Crystal & Case & Theory & Remark & Formation enthalpy change of the defect in charge state -1 with +2% equibiaxial strain in the (001) plane, Fermi energy at the valence-band edge [meV] \\
\hline
m-hafnia & Ca-Li pair (Ca_Hf–Li_i), most stable configuration of each charge state & HSE & it may have changed its form; not checked against measurements & -366 \\